{"formula": "ruthenium monosilicide", "sg": "#221", "case": "Ge diffusing by the vacancy mechanism, substituting for Si, as a complex with a vacant Si site", "xc": "RPBE on r²SCAN geometries", "remark": "not checked against measurements", "E_b(solute–vacancy), with E_b > 0 for attraction [eV]": 0.05}
{"formula": "diniobium nitride", "sg": "#162", "case": "Au diffusing by the vacancy mechanism, substituting for Nb, as a complex with a vacant Nb site", "xc": "DFT-r2SCAN", "remark": "not checked against measurements", "E_b(solute–vacancy), with E_b > 0 for attraction [eV]": 0.59}